r2SCAN meta-GGA predicts that interstitial O at the coincidence interface of Si-terminated CoSi2(111) with β-Si3N4(0001) (areal solute density 1/0.49 nm⁻², commensurate 4:1 surface cells, θ = 0°, ε(Si3N4) = -1.2%, -1.2%) (remark: not checked against measurements; an idealized interface, with no sites tried inside the Si3N4; the fracture surfaces are metastable; includes a transfer of charge that parted faces wouldn't have) has a ΔEFS of an interstitial solute, bulk CoSi2 site to Si3N4 fracture surface (negative if bound) of 0.01 eV.